Calculated properties

Crystal; Space group; Case; Theory; Remark; Vacancy trapping energy of interstitial carbon neglecting zero-point energy (positive when trapping is favorable) [eV]; Vacancy trapping energy of interstitial carbon (ZPE from RPBE, positive if trapping is favorable) [eV]
Fe (iron); Im-3m; C bound to a monovacancy, ferromagnetic, C next to 5 Fe; PBEsol on rescaled RPBE geometries; not checked against measurements; 1.01; 1.03